First-principles data

r2SCAN+rVV10//rev-vdW-DF2 run on surface reaction NbCl* + H* → Nb* + HCl* on the Si-terminated NbSi2(10-12) surface (remark: the same calculation in rev-vdW-DF2 missed its lab check) finished: activation energy relative to the separately adsorbed reactants = 3.02 eV
transition-state theory on rev-vdW-DF2//r2SCAN+rVV10 run on amorphous TiO2 with 4.1 OH per nm², reaction O-H* + HfI4 → O-HfI3* + HI, 1.46 nm² cell, gas at 10 Pa (remark: this method missed its lab check on sticking probabilities; one patch of a glass that a learned potential made) finished: Arrhenius activation energy at 250 °C, relative to the adsorbed state = 0.40 eV, log10 k_fwd (k_fwd in s⁻¹, adsorbed reactant) at 250 °C = 9.0, log10(k_rev/s⁻¹) at 250 °C = 10.8, log10 of the probability of reaction per gas-surface collision at 250 °C = 0.0
RPBE//rev-vdW-DF2 run on Al(N(CH3)2)Br/Al3Ta(110) (Al termination) (remark: the same calculation in rev-vdW-DF2 missed its lab check) finished: formation energy E_f with respect to solid aluminum and gaseous HBr, CH4, NH3 and H2 = 0.16 eV
HSE06 run on α-aluminum oxide, substitutional carbon on the oxygen site next to substitutional nitrogen on the oxygen site (CO–NO), charge +1, spin 1, about C1 symmetry, nucleus: Al with 5 O at 1.86 to 1.98 Å and 1 N at 1.96 Å, 2.76 Å from the atom with the most spin (remark: the ground state is unsure; the isotropic part lacks core polarization) finished: ²⁷Al isotropic hyperfine coupling constant = 37.4 MHz, ²⁷Al dipolar hyperfine coupling b (A∥ = a_iso + 2b) = 2.93 MHz
r²SCAN run on fcc Rh(111)/bcc Ta(110)/fcc Rh(111) sandwich with 7 atomic layers of Ta, bottom layer first, near-coincidence cell with 11, 9 and 11 surface unit cells, strain no more than 0.4%, twist angles between neighbouring crystals' close-packed directions θ1 = 5°, θ2 = 5°, parallel lead orientations (no twin) (remark: an idealized interface) finished: lower rhodium net Bader charge per unit area = -6.3 e/nm², σ_Bader(Ta) = 12.7 e/nm², Q_Bader/A of the upper Rh = -6.4 e/nm²
transition-state theory with Eckart tunneling on PBE0-D3(BJ)//ωB97X-D3(BJ) run on the gas-phase ligand exchange Ru(CH3)Cp(CO)2 + AlH3 → RuH(CH3)(CO)2 + AlH2Cp (remark: not checked against measurements; in ωB97M-V at 300 °C it's limited by the products' separation, so only an upper bound) finished: log10 of the high-pressure-limit rate constant (cm³ molecule⁻¹ s⁻¹) at 100 °C = -25.0, log10 of the high-pressure-limit rate constant (cm³ molecule⁻¹ s⁻¹) at 200 °C = -21.0, log10 of the high-pressure-limit rate constant (cm³ molecule⁻¹ s⁻¹) at 300 °C = -18.4, log10 of the high-pressure-limit rate constant (cm³ molecule⁻¹ s⁻¹) at 400 °C = -17.1
PBE0-D3(BJ)//ωB97X-D3(BJ) run on post-reaction complex for the gas-phase silyl transfer InF3 + SiH4 → In(SiH3)F2 + HF, spin singlet (remark: not checked against measurements) finished: enthalpy relative to the separated reactants at 298 K = -92.0 kJ mol⁻¹
rev-vdW-DF2//r2SCAN+rVV10 run on Cu(100) + 1.0 F nm⁻² (terrace), etch step *CuF + *F → CuF2(g) (the Cu is an adatom, and takes F from the terrace), 1.01 nm^2 surface supercell (remark: not checked against measurements; a higher saddle may lie on the way) finished: activation barrier = 0.21 eV, backward barrier from the adsorbed product state = 0.39 eV
HSEsol run on InGaZnO4 (IGZO) (P2/m), substitutional tungsten on the indium site next to a gallium-site vacancy (WIn–VGa), cation-ordered structure, lowest-energy configuration for each charge state (remark: the supercell may bias an open shell's anisotropy; not checked against measurements) finished: biaxial strain coefficient of the formation energy ((001) plane, tensile strain positive) in charge state +2, Fermi energy at the valence-band maximum = 99 meV/%, strain derivative of the defect formation energy under uniaxial tension along [100], charge state +2, Fermi level at the VBM = 25 meV/%
LAK on r2SCAN geometries run on amorphous In-Ga-Zn oxide (In:Ga:Zn = 1:1:4), Zn atom (bonded to 5 O at 2.03 to 2.31 Å), defect-free, quenched sample 1 (remark: such values missed their lab check; a learned potential made the glass) finished: ⁶⁷Zn NQCC (C_Q) = 28.0 MHz
binary-encounter-Bethe (BEB) theory on Hartree-Fock orbitals with an ωB97M-V threshold run on gaseous Zr(O)H, name: hydridooxozirconium (remark: not checked against measurements; Hartree-Fock's electronic state may differ from DFT's) finished: total EI cross section (8 eV) = 0.224 Å², total EI cross section (10 eV) = 0.660 Å², total EI cross section (12 eV) = 1.14 Å², total EI cross section (15 eV) = 2.27 Å², total EI cross section (20 eV) = 3.90 Å², total EI cross section (30 eV) = 5.65 Å²
scalar-relativistic ωB97M-V run on isolated neutral Ti–Br atom pair, lowest electronic state obtained, classical binary collision, repulsive part of the potential only, energy in the centre-of-mass frame (remark: not checked against measurements) finished: diffusion cross-section Q⁽¹⁾ at E = 100 eV = 4.06 Å², diffusion cross-section Q⁽¹⁾ at E = 300 eV = 2.44 Å², diffusion cross-section Q⁽¹⁾ at E = 1000 eV = 1.21 Å², diffusion cross-section Q⁽¹⁾ at E = 3000 eV = 0.595 Å²